We ran DFT (r2SCAN) on MnNi2Pt9 in #164 (remark: doubtful) and found that its excess enthalpy over a mechanical mixture of Pm-3m MnPt3 and Pm-3m NiPt3 is 8.313 meV atom⁻¹.